Relaxed structures from a DFT study of trisilylamine adsorbed on fluorinated rutile SnO2(110), with 4.7 terminal F and 4.7 bridging F per nm²

They can include metastable forms and reference structures, such as a clean host or a free molecule. Learned potentials proposed many of the starting structures, and made any amorphous part.

A slab (F24H9NO84Si3Sn48), relaxed in r2SCAN+rVV10 with the first 78 atoms held:
169
Lattice="11.7086 0 0 4.0184 10.9974 0 0 0 35" pbc="T T F"
F 2.622 1.834 5.001
F 5.241 3.667 5.001
F 7.865 5.499 5.001
F 10.487 7.33 5.001
F 13.108 9.16 5.001
F 4.019 10.996 5
F 7.162 0.92 5.77
F 9.783 2.751 5.77
F 12.404 4.586 5.769
F 3.317 6.419 5.77
F 5.939 8.251 5.77
F 8.559 10.085 5.769
Sn 11.705 0.003 6.897
Sn 2.618 1.837 6.897
Sn 5.239 3.67 6.898
Sn 7.86 5.502 6.898
Sn 10.481 7.336 6.897
Sn 13.102 9.168 6.897
O 9.626 0.186 7.003
O 4.697 1.655 7.011
O 12.247 2.019 7.004
O 7.318 3.487 7.01
O 3.159 3.853 7.006
O 9.939 5.321 7.011
O 5.781 5.686 7.006
O 12.559 7.154 7.012
O 8.402 7.519 7.005
O 3.473 8.987 7.01
O 11.023 9.352 7.005
O 6.094 10.82 7.011
Sn 5.851 0.004 7.1
Sn 8.472 1.837 7.101
Sn 11.093 3.67 7.098
Sn 13.714 5.503 7.1
Sn 4.627 7.336 7.1
Sn 7.248 9.169 7.099
O 7.161 0.921 8.353
O 9.782 2.755 8.352
O 12.402 4.587 8.352
O 3.316 6.42 8.352
O 5.937 8.254 8.352
O 8.558 10.087 8.352
O 11.704 0.006 8.982
O 2.617 1.838 8.983
O 5.239 3.671 8.984
O 7.86 5.503 8.984
O 10.481 7.336 8.983
O 13.102 9.17 8.983
Sn 1.308 0.92 10.277
Sn 3.929 2.753 10.277
Sn 6.55 4.586 10.278
Sn 9.171 6.419 10.278
Sn 11.792 8.252 10.277
Sn 14.413 10.085 10.277
O 9.217 0.771 10.363
Sn 7.162 0.921 10.416
O 5.106 1.071 10.364
O 11.839 2.604 10.364
Sn 9.783 2.753 10.415
O 7.727 2.903 10.363
O 2.751 4.437 10.364
Sn 12.404 4.586 10.414
O 10.348 4.736 10.364
O 5.373 6.27 10.362
Sn 3.317 6.42 10.415
O 12.969 6.569 10.362
O 7.994 8.103 10.363
Sn 5.938 8.252 10.415
O 3.882 8.402 10.363
O 10.614 9.936 10.362
Sn 8.559 10.085 10.415
O 6.503 10.235 10.362
O 11.706 0.004 11.594
O 2.618 1.837 11.595
O 5.239 3.671 11.595
O 7.86 5.504 11.595
O 10.482 7.336 11.595
O 13.102 9.169 11.594
O 7.162 0.92 12.457
O 9.783 2.752 12.456
O 12.405 4.587 12.456
O 3.318 6.419 12.457
O 5.939 8.251 12.456
O 8.56 10.084 12.457
Sn 11.706 0.004 13.63
Sn 2.618 1.836 13.63
Sn 5.24 3.67 13.63
Sn 7.86 5.503 13.633
Sn 10.482 7.335 13.63
Sn 13.103 9.169 13.629
O 9.65 0.154 13.693
O 4.674 1.687 13.693
O 12.27 1.986 13.693
O 7.296 3.521 13.69
O 3.184 3.818 13.694
O 9.916 5.353 13.69
O 5.805 5.652 13.695
O 12.539 7.186 13.693
O 8.426 7.484 13.696
O 3.45 9.02 13.69
O 11.047 9.317 13.694
O 6.071 10.852 13.69
Sn 5.851 0.003 13.773
Sn 8.472 1.838 13.771
Sn 11.093 3.67 13.77
Sn 13.716 5.502 13.773
Sn 4.627 7.336 13.772
Sn 7.248 9.169 13.772
O 7.162 0.923 15.072
O 9.78 2.759 15.072
O 12.401 4.587 15.071
O 3.317 6.422 15.072
O 5.938 8.253 15.071
O 8.557 10.086 15.073
O 11.706 0.003 15.7
O 2.614 1.833 15.697
O 5.245 3.665 15.697
O 7.867 5.494 15.705
O 10.485 7.329 15.697
O 13.107 9.171 15.697
Sn 3.926 2.75 16.94
Sn 11.796 8.254 16.941
Sn 14.415 10.085 16.95
Sn 1.306 0.918 16.95
O 2.776 4.405 17.037
Sn 6.547 4.583 16.952
Sn 9.175 6.421 16.952
O 10.637 9.902 17.038
O 9.246 0.743 17.063
O 5.085 1.102 17.067
O 11.855 2.567 17.062
O 7.701 2.929 17.071
O 10.333 4.769 17.071
O 5.4 6.239 17.061
O 12.946 6.599 17.067
O 8.013 8.067 17.061
O 3.858 8.432 17.057
O 6.482 10.268 17.057
Sn 7.163 0.914 17.152
Sn 9.782 2.756 17.153
Sn 12.41 4.582 17.151
Sn 3.318 6.417 17.156
Sn 5.936 8.255 17.152
Sn 8.561 10.083 17.156
F 11.706 0.003 18.288
F 2.615 1.839 18.282
F 5.211 3.68 18.278
F 7.863 5.5 18.284
F 10.482 7.364 18.279
F 13.102 9.172 18.282
F 7.185 0.852 19.058
F 9.76 2.787 19.068
F 12.464 4.539 19.057
F 3.331 6.408 19.059
F 5.918 8.281 19.059
F 8.565 10.069 19.059
H 7.033 3.235 19.858
H 10.294 5.491 19.869
H 6.05 5.949 20.52
H 8.074 7.353 20.503
Si 7.279 6.347 21.249
Si 7.495 3.369 21.263
Si 9.997 5.116 21.275
N 8.274 4.917 21.432
H 8.428 2.287 21.628
H 10.689 3.871 21.656
H 6.285 3.357 22.125
H 10.414 6.255 22.132
H 6.912 6.895 22.578

A slab (F24H9NO84Si3Sn48), relaxed in r2SCAN+rVV10 with the first 78 atoms held:
169
Lattice="11.7086 0 0 4.0184 10.9974 0 0 0 35" pbc="T T F"
F 2.622 1.834 5.001
F 5.241 3.667 5.001
F 7.865 5.499 5.001
F 10.487 7.33 5.001
F 13.108 9.16 5.001
F 4.019 10.996 5
F 7.162 0.92 5.77
F 9.783 2.751 5.77
F 12.404 4.586 5.769
F 3.317 6.419 5.77
F 5.939 8.251 5.77
F 8.559 10.085 5.769
Sn 11.705 0.003 6.897
Sn 2.618 1.837 6.897
Sn 5.239 3.67 6.898
Sn 7.86 5.502 6.898
Sn 10.481 7.336 6.897
Sn 13.102 9.168 6.897
O 9.626 0.186 7.003
O 4.697 1.655 7.011
O 12.247 2.019 7.004
O 7.318 3.487 7.01
O 3.159 3.853 7.006
O 9.939 5.321 7.011
O 5.781 5.686 7.006
O 12.559 7.154 7.012
O 8.402 7.519 7.005
O 3.473 8.987 7.01
O 11.023 9.352 7.005
O 6.094 10.82 7.011
Sn 5.851 0.004 7.1
Sn 8.472 1.837 7.101
Sn 11.093 3.67 7.098
Sn 13.714 5.503 7.1
Sn 4.627 7.336 7.1
Sn 7.248 9.169 7.099
O 7.161 0.921 8.353
O 9.782 2.755 8.352
O 12.402 4.587 8.352
O 3.316 6.42 8.352
O 5.937 8.254 8.352
O 8.558 10.087 8.352
O 11.704 0.006 8.982
O 2.617 1.838 8.983
O 5.239 3.671 8.984
O 7.86 5.503 8.984
O 10.481 7.336 8.983
O 13.102 9.17 8.983
Sn 1.308 0.92 10.277
Sn 3.929 2.753 10.277
Sn 6.55 4.586 10.278
Sn 9.171 6.419 10.278
Sn 11.792 8.252 10.277
Sn 14.413 10.085 10.277
O 9.217 0.771 10.363
Sn 7.162 0.921 10.416
O 5.106 1.071 10.364
O 11.839 2.604 10.364
Sn 9.783 2.753 10.415
O 7.727 2.903 10.363
O 2.751 4.437 10.364
Sn 12.404 4.586 10.414
O 10.348 4.736 10.364
O 5.373 6.27 10.362
Sn 3.317 6.42 10.415
O 12.969 6.569 10.362
O 7.994 8.103 10.363
Sn 5.938 8.252 10.415
O 3.882 8.402 10.363
O 10.614 9.936 10.362
Sn 8.559 10.085 10.415
O 6.503 10.235 10.362
O 11.706 0.004 11.594
O 2.618 1.837 11.595
O 5.239 3.671 11.595
O 7.86 5.504 11.595
O 10.482 7.336 11.595
O 13.102 9.169 11.594
O 7.162 0.921 12.458
O 9.78 2.752 12.456
O 12.402 4.586 12.453
O 3.319 6.422 12.454
O 5.939 8.254 12.457
O 8.559 10.085 12.458
Sn 11.706 0.004 13.629
Sn 2.619 1.838 13.632
Sn 5.239 3.67 13.632
Sn 7.86 5.503 13.63
Sn 10.482 7.337 13.632
Sn 13.102 9.169 13.632
O 9.65 0.153 13.695
O 4.674 1.688 13.692
O 12.271 1.986 13.693
O 7.294 3.521 13.695
O 3.183 3.82 13.689
O 9.916 5.354 13.693
O 5.804 5.652 13.693
O 12.538 7.186 13.689
O 8.427 7.486 13.695
O 3.45 9.019 13.692
O 11.047 9.318 13.692
O 6.072 10.853 13.695
Sn 5.851 0.004 13.773
Sn 8.471 1.836 13.775
Sn 11.091 3.668 13.767
Sn 13.716 5.504 13.761
Sn 4.629 7.337 13.771
Sn 7.249 9.17 13.775
O 7.16 0.92 15.075
O 9.783 2.754 15.07
O 12.406 4.588 15.06
O 3.315 6.418 15.066
O 5.937 8.252 15.074
O 8.56 10.086 15.075
O 11.708 0.001 15.697
O 2.621 1.842 15.702
O 5.234 3.67 15.703
O 7.858 5.506 15.698
O 10.488 7.337 15.702
O 13.101 9.164 15.702
Sn 1.309 0.919 16.945
Sn 6.552 4.586 16.944
Sn 9.17 6.421 16.945
Sn 14.414 10.087 16.944
O 11.863 2.572 17.045
Sn 3.929 2.754 16.961
O 10.326 4.769 17.045
Sn 11.793 8.252 16.961
O 9.242 0.741 17.056
O 5.083 1.104 17.063
O 7.707 2.936 17.056
O 2.773 4.407 17.065
Sn 12.401 4.585 17.128
O 5.391 6.236 17.06
Sn 3.317 6.42 17.142
O 12.949 6.599 17.065
O 8.015 8.07 17.056
O 3.856 8.431 17.06
O 10.639 9.903 17.063
O 6.48 10.266 17.056
Sn 7.163 0.921 17.158
Sn 9.784 2.754 17.154
Sn 5.938 8.252 17.157
Sn 8.559 10.085 17.158
F 11.705 0.006 18.281
F 2.61 1.833 18.288
F 5.252 3.673 18.288
F 7.862 5.502 18.282
F 10.475 7.33 18.288
F 13.11 9.18 18.288
F 12.377 4.568 19.036
F 7.17 0.926 19.06
F 9.805 2.769 19.059
F 3.311 6.416 19.058
F 5.924 8.243 19.059
F 8.556 10.083 19.06
H 3.277 3.806 20.054
H 12.556 7.272 20.053
H 12.278 2.988 21.317
H 10.863 5.003 21.321
Si 3.267 4.505 21.37
Si 13.209 7.024 21.369
H 4.395 5.454 21.464
H 14.485 7.761 21.464
N 13.464 5.324 21.623
Si 12.048 4.33 21.899
H 3.38 3.448 22.409
H 12.253 7.49 22.408
H 11.845 4.184 23.365

A slab (F24H9NO84Si3Sn48), relaxed in r2SCAN+rVV10 with the first 78 atoms held:
169
Lattice="11.7086 0 0 4.0184 10.9974 0 0 0 35" pbc="T T F"
F 2.622 1.834 5.001
F 5.241 3.667 5.001
F 7.865 5.499 5.001
F 10.487 7.33 5.001
F 13.108 9.16 5.001
F 4.019 10.996 5
F 7.162 0.92 5.77
F 9.783 2.751 5.77
F 12.404 4.586 5.769
F 3.317 6.419 5.77
F 5.939 8.251 5.77
F 8.559 10.085 5.769
Sn 11.705 0.003 6.897
Sn 2.618 1.837 6.897
Sn 5.239 3.67 6.898
Sn 7.86 5.502 6.898
Sn 10.481 7.336 6.897
Sn 13.102 9.168 6.897
O 9.626 0.186 7.003
O 4.697 1.655 7.011
O 12.247 2.019 7.004
O 7.318 3.487 7.01
O 3.159 3.853 7.006
O 9.939 5.321 7.011
O 5.781 5.686 7.006
O 12.559 7.154 7.012
O 8.402 7.519 7.005
O 3.473 8.987 7.01
O 11.023 9.352 7.005
O 6.094 10.82 7.011
Sn 5.851 0.004 7.1
Sn 8.472 1.837 7.101
Sn 11.093 3.67 7.098
Sn 13.714 5.503 7.1
Sn 4.627 7.336 7.1
Sn 7.248 9.169 7.099
O 7.161 0.921 8.353
O 9.782 2.755 8.352
O 12.402 4.587 8.352
O 3.316 6.42 8.352
O 5.937 8.254 8.352
O 8.558 10.087 8.352
O 11.704 0.006 8.982
O 2.617 1.838 8.983
O 5.239 3.671 8.984
O 7.86 5.503 8.984
O 10.481 7.336 8.983
O 13.102 9.17 8.983
Sn 1.308 0.92 10.277
Sn 3.929 2.753 10.277
Sn 6.55 4.586 10.278
Sn 9.171 6.419 10.278
Sn 11.792 8.252 10.277
Sn 14.413 10.085 10.277
O 9.217 0.771 10.363
Sn 7.162 0.921 10.416
O 5.106 1.071 10.364
O 11.839 2.604 10.364
Sn 9.783 2.753 10.415
O 7.727 2.903 10.363
O 2.751 4.437 10.364
Sn 12.404 4.586 10.414
O 10.348 4.736 10.364
O 5.373 6.27 10.362
Sn 3.317 6.42 10.415
O 12.969 6.569 10.362
O 7.994 8.103 10.363
Sn 5.938 8.252 10.415
O 3.882 8.402 10.363
O 10.614 9.936 10.362
Sn 8.559 10.085 10.415
O 6.503 10.235 10.362
O 11.706 0.004 11.594
O 2.618 1.837 11.595
O 5.239 3.671 11.595
O 7.86 5.504 11.595
O 10.482 7.336 11.595
O 13.102 9.169 11.594
O 7.162 0.921 12.458
O 9.781 2.752 12.456
O 12.403 4.585 12.453
O 3.32 6.421 12.454
O 5.94 8.253 12.457
O 8.559 10.085 12.458
Sn 11.706 0.004 13.629
Sn 2.619 1.837 13.632
Sn 5.239 3.67 13.632
Sn 7.861 5.503 13.63
Sn 10.483 7.336 13.632
Sn 13.102 9.168 13.632
O 9.65 0.153 13.695
O 4.674 1.688 13.692
O 12.271 1.986 13.693
O 7.295 3.521 13.695
O 3.183 3.82 13.689
O 9.916 5.354 13.692
O 5.804 5.652 13.693
O 12.539 7.186 13.689
O 8.427 7.485 13.695
O 3.45 9.019 13.692
O 11.047 9.318 13.692
O 6.072 10.853 13.695
Sn 5.851 0.004 13.773
Sn 8.471 1.836 13.775
Sn 11.091 3.668 13.767
Sn 13.716 5.504 13.761
Sn 4.63 7.337 13.771
Sn 7.25 9.169 13.775
O 7.161 0.92 15.075
O 9.784 2.754 15.07
O 12.406 4.588 15.06
O 3.315 6.418 15.066
O 5.937 8.252 15.074
O 8.56 10.086 15.075
O 0 0.001 15.697
O 2.622 1.842 15.702
O 5.234 3.67 15.703
O 7.859 5.506 15.697
O 10.488 7.336 15.703
O 13.102 9.163 15.702
Sn 1.309 0.919 16.945
Sn 6.552 4.586 16.944
Sn 9.171 6.421 16.945
Sn 14.414 10.087 16.944
O 11.863 2.571 17.045
Sn 3.929 2.754 16.961
O 10.326 4.769 17.046
Sn 11.793 8.252 16.961
O 9.243 0.741 17.056
O 5.084 1.103 17.063
O 7.708 2.936 17.056
O 2.773 4.407 17.064
Sn 12.402 4.584 17.128
O 5.392 6.235 17.059
Sn 3.318 6.419 17.142
O 12.949 6.599 17.066
O 8.016 8.07 17.056
O 3.856 8.43 17.06
O 10.639 9.902 17.063
O 6.48 10.265 17.056
Sn 7.163 0.921 17.158
Sn 9.784 2.754 17.154
Sn 5.938 8.252 17.157
Sn 8.559 10.085 17.158
F 11.706 0.005 18.281
F 2.61 1.832 18.288
F 5.253 3.673 18.288
F 7.862 5.502 18.282
F 10.476 7.329 18.288
F 13.111 9.18 18.288
F 12.378 4.567 19.036
F 7.171 0.926 19.06
F 9.806 2.768 19.059
F 3.314 6.413 19.058
F 5.925 8.242 19.059
F 8.556 10.083 19.06
H 3.274 3.8 20.05
H 12.564 7.273 20.055
H 12.273 2.99 21.32
H 10.866 5.01 21.321
Si 3.268 4.497 21.367
Si 13.219 7.022 21.37
H 4.399 5.441 21.46
H 14.496 7.756 21.464
N 13.469 5.322 21.623
Si 12.049 4.333 21.9
H 3.378 3.438 22.404
H 12.265 7.491 22.41
H 11.844 4.189 23.366

A slab (F24H9NO84Si3Sn48), relaxed in r2SCAN+rVV10 with the first 78 atoms held:
169
Lattice="11.7086 0 0 4.0184 10.9974 0 0 0 35" pbc="T T F"
F 2.622 1.834 5.001
F 5.241 3.667 5.001
F 7.865 5.499 5.001
F 10.487 7.33 5.001
F 13.108 9.16 5.001
F 4.019 10.996 5
F 7.162 0.92 5.77
F 9.783 2.751 5.77
F 12.404 4.586 5.769
F 3.317 6.419 5.77
F 5.939 8.251 5.77
F 8.559 10.085 5.769
Sn 11.705 0.003 6.897
Sn 2.618 1.837 6.897
Sn 5.239 3.67 6.898
Sn 7.86 5.502 6.898
Sn 10.481 7.336 6.897
Sn 13.102 9.168 6.897
O 9.626 0.186 7.003
O 4.697 1.655 7.011
O 12.247 2.019 7.004
O 7.318 3.487 7.01
O 3.159 3.853 7.006
O 9.939 5.321 7.011
O 5.781 5.686 7.006
O 12.559 7.154 7.012
O 8.402 7.519 7.005
O 3.473 8.987 7.01
O 11.023 9.352 7.005
O 6.094 10.82 7.011
Sn 5.851 0.004 7.1
Sn 8.472 1.837 7.101
Sn 11.093 3.67 7.098
Sn 13.714 5.503 7.1
Sn 4.627 7.336 7.1
Sn 7.248 9.169 7.099
O 7.161 0.921 8.353
O 9.782 2.755 8.352
O 12.402 4.587 8.352
O 3.316 6.42 8.352
O 5.937 8.254 8.352
O 8.558 10.087 8.352
O 11.704 0.006 8.982
O 2.617 1.838 8.983
O 5.239 3.671 8.984
O 7.86 5.503 8.984
O 10.481 7.336 8.983
O 13.102 9.17 8.983
Sn 1.308 0.92 10.277
Sn 3.929 2.753 10.277
Sn 6.55 4.586 10.278
Sn 9.171 6.419 10.278
Sn 11.792 8.252 10.277
Sn 14.413 10.085 10.277
O 9.217 0.771 10.363
Sn 7.162 0.921 10.416
O 5.106 1.071 10.364
O 11.839 2.604 10.364
Sn 9.783 2.753 10.415
O 7.727 2.903 10.363
O 2.751 4.437 10.364
Sn 12.404 4.586 10.414
O 10.348 4.736 10.364
O 5.373 6.27 10.362
Sn 3.317 6.42 10.415
O 12.969 6.569 10.362
O 7.994 8.103 10.363
Sn 5.938 8.252 10.415
O 3.882 8.402 10.363
O 10.614 9.936 10.362
Sn 8.559 10.085 10.415
O 6.503 10.235 10.362
O 11.706 0.004 11.594
O 2.618 1.837 11.595
O 5.239 3.671 11.595
O 7.86 5.504 11.595
O 10.482 7.336 11.595
O 13.102 9.169 11.594
O 7.161 0.921 12.457
O 9.782 2.754 12.457
O 12.403 4.586 12.456
O 3.316 6.42 12.456
O 5.938 8.253 12.457
O 8.558 10.086 12.457
Sn 11.704 0.004 13.631
Sn 2.617 1.838 13.629
Sn 5.239 3.671 13.632
Sn 7.86 5.504 13.631
Sn 10.481 7.337 13.63
Sn 13.102 9.17 13.63
O 9.649 0.154 13.691
O 4.673 1.689 13.695
O 12.269 1.987 13.693
O 7.295 3.522 13.693
O 3.183 3.82 13.692
O 9.916 5.355 13.693
O 5.804 5.654 13.691
O 12.537 7.187 13.692
O 8.425 7.486 13.693
O 3.449 9.02 13.692
O 11.047 9.319 13.692
O 6.07 10.853 13.692
Sn 5.85 0.005 13.773
Sn 8.472 1.838 13.772
Sn 11.092 3.671 13.773
Sn 13.714 5.503 13.769
Sn 4.627 7.337 13.771
Sn 7.248 9.17 13.773
O 7.162 0.921 15.072
O 9.782 2.754 15.074
O 12.405 4.587 15.07
O 3.317 6.418 15.07
O 5.935 8.254 15.073
O 8.558 10.086 15.073
O 11.703 0.003 15.7
O 2.613 1.838 15.697
O 5.238 3.677 15.701
O 7.857 5.507 15.698
O 10.483 7.34 15.698
O 13.102 9.171 15.7
Sn 1.303 0.922 16.948
Sn 3.925 2.751 16.941
Sn 9.173 6.423 16.944
Sn 11.793 8.255 16.949
Sn 6.551 4.592 16.951
O 10.325 4.77 17.046
Sn 14.411 10.086 16.951
O 9.239 0.741 17.06
O 5.084 1.104 17.057
O 11.86 2.574 17.065
O 7.698 2.936 17.064
O 2.77 4.402 17.061
O 5.395 6.243 17.061
Sn 3.316 6.417 17.149
O 12.95 6.605 17.057
O 8.013 8.072 17.064
O 3.853 8.431 17.067
O 10.636 9.904 17.057
O 6.479 10.27 17.054
Sn 7.162 0.92 17.154
Sn 9.779 2.758 17.157
Sn 12.4 4.59 17.151
Sn 5.935 8.258 17.155
Sn 8.557 10.087 17.157
F 11.703 0.003 18.286
F 2.616 1.833 18.281
F 5.23 3.676 18.275
F 7.88 5.501 18.281
F 10.484 7.337 18.283
F 13.101 9.17 18.287
F 7.166 0.901 19.06
F 9.771 2.766 19.06
F 12.381 4.625 19.056
F 3.318 6.375 19.061
F 5.92 8.279 19.061
F 8.557 10.095 19.06
H 5.944 5.778 19.867
H 4.737 1.833 20.233
H 2.263 3.187 20.562
H 6.798 3.098 20.69
Si 5.461 2.706 21.191
Si 5.404 5.68 21.248
N 4.538 4.178 21.411
H 2.225 5.446 21.533
Si 2.805 4.091 21.606
H 4.52 6.814 21.572
H 6.58 5.649 22.158
H 5.589 1.982 22.48
H 2.499 3.477 22.926

A slab (F24H9NO84Si3Sn48), relaxed in r2SCAN+rVV10 with the first 78 atoms held:
169
Lattice="11.7086 0 0 4.0184 10.9974 0 0 0 35" pbc="T T F"
F 2.622 1.834 5.001
F 5.241 3.667 5.001
F 7.865 5.499 5.001
F 10.487 7.33 5.001
F 13.108 9.16 5.001
F 4.019 10.996 5
F 7.162 0.92 5.77
F 9.783 2.751 5.77
F 12.404 4.586 5.769
F 3.317 6.419 5.77
F 5.939 8.251 5.77
F 8.559 10.085 5.769
Sn 11.705 0.003 6.897
Sn 2.618 1.837 6.897
Sn 5.239 3.67 6.898
Sn 7.86 5.502 6.898
Sn 10.481 7.336 6.897
Sn 13.102 9.168 6.897
O 9.626 0.186 7.003
O 4.697 1.655 7.011
O 12.247 2.019 7.004
O 7.318 3.487 7.01
O 3.159 3.853 7.006
O 9.939 5.321 7.011
O 5.781 5.686 7.006
O 12.559 7.154 7.012
O 8.402 7.519 7.005
O 3.473 8.987 7.01
O 11.023 9.352 7.005
O 6.094 10.82 7.011
Sn 5.851 0.004 7.1
Sn 8.472 1.837 7.101
Sn 11.093 3.67 7.098
Sn 13.714 5.503 7.1
Sn 4.627 7.336 7.1
Sn 7.248 9.169 7.099
O 7.161 0.921 8.353
O 9.782 2.755 8.352
O 12.402 4.587 8.352
O 3.316 6.42 8.352
O 5.937 8.254 8.352
O 8.558 10.087 8.352
O 11.704 0.006 8.982
O 2.617 1.838 8.983
O 5.239 3.671 8.984
O 7.86 5.503 8.984
O 10.481 7.336 8.983
O 13.102 9.17 8.983
Sn 1.308 0.92 10.277
Sn 3.929 2.753 10.277
Sn 6.55 4.586 10.278
Sn 9.171 6.419 10.278
Sn 11.792 8.252 10.277
Sn 14.413 10.085 10.277
O 9.217 0.771 10.363
Sn 7.162 0.921 10.416
O 5.106 1.071 10.364
O 11.839 2.604 10.364
Sn 9.783 2.753 10.415
O 7.727 2.903 10.363
O 2.751 4.437 10.364
Sn 12.404 4.586 10.414
O 10.348 4.736 10.364
O 5.373 6.27 10.362
Sn 3.317 6.42 10.415
O 12.969 6.569 10.362
O 7.994 8.103 10.363
Sn 5.938 8.252 10.415
O 3.882 8.402 10.363
O 10.614 9.936 10.362
Sn 8.559 10.085 10.415
O 6.503 10.235 10.362
O 11.706 0.004 11.594
O 2.618 1.837 11.595
O 5.239 3.671 11.595
O 7.86 5.504 11.595
O 10.482 7.336 11.595
O 13.102 9.169 11.594
O 7.17 0.929 12.444
O 9.804 2.768 12.465
O 12.406 4.586 12.478
O 3.32 6.417 12.476
O 5.928 8.242 12.475
O 8.538 10.071 12.451
Sn 11.706 0.002 13.636
Sn 2.614 1.836 13.631
Sn 5.239 3.671 13.625
Sn 7.863 5.507 13.633
Sn 10.483 7.333 13.634
Sn 13.104 9.169 13.63
O 9.65 0.158 13.723
O 4.674 1.683 13.712
Sn 8.493 1.853 13.733
O 12.269 1.984 13.744
O 7.299 3.522 13.726
O 3.185 3.814 13.746
O 9.917 5.354 13.735
O 12.536 7.189 13.745
O 8.426 7.489 13.729
O 3.449 9.02 13.741
O 11.043 9.32 13.714
O 6.071 10.849 13.726
Sn 9.86 10.994 13.698
Sn 11.1 3.675 13.803
Sn 13.716 5.503 13.79
O 5.808 5.651 13.75
Sn 4.624 7.333 13.802
Sn 7.233 9.159 13.77
O 7.154 0.916 15.011
O 9.763 2.746 15.123
O 12.404 4.584 15.124
O 3.316 6.419 15.117
O 5.952 8.264 15.134
O 8.566 10.1 15.07
O 2.631 1.8 15.736
O 5.258 3.634 15.725
O 7.878 5.51 15.739
O 10.465 7.352 15.74
O 13.082 9.201 15.734
O 4.019 10.994 15.745
Sn 6.547 4.596 16.947
Sn 1.3 0.923 16.991
Sn 7.178 0.903 16.994
Sn 3.915 2.766 16.956
Sn 9.181 6.418 17.002
Sn 11.808 8.231 16.97
Sn 14.419 10.07 16.986
O 2.774 4.403 17.113
O 5.403 6.24 17.119
O 12.956 6.591 17.129
O 3.866 8.428 17.144
Sn 8.567 10.09 17.099
O 9.206 0.726 17.191
O 5.112 1.101 17.195
O 11.838 2.564 17.161
Sn 9.774 2.758 17.21
O 7.663 2.892 17.185
Sn 12.406 4.582 17.203
O 10.32 4.758 17.157
Sn 3.322 6.414 17.197
O 8.051 8.107 17.224
Sn 5.939 8.251 17.217
O 10.633 9.915 17.154
O 6.527 10.284 17.225
F 11.696 0.001 18.349
F 2.624 1.853 18.34
F 5.261 3.653 18.346
F 7.85 5.474 18.345
F 13.087 9.17 18.344
F 10.499 7.351 18.352
F 9.58 2.723 19.145
F 12.404 4.56 19.119
F 3.357 6.369 19.113
F 5.987 8.262 19.136
F 6.955 0.693 19.207
F 8.939 10.422 19.338
H 4.458 1.61 19.976
H 6.878 2.906 20.101
Si 5.625 0.757 20.216
N 6.597 2.395 20.943
H 4.623 4.195 20.898
H 8.756 0.843 21.239
H 5.827 0.008 21.461
Si 8.107 2.007 21.864
H 8.958 3.208 21.911
Si 5.424 3.421 21.861
H 4.613 2.456 22.635
H 6.207 4.281 22.773
H 7.598 1.663 23.213
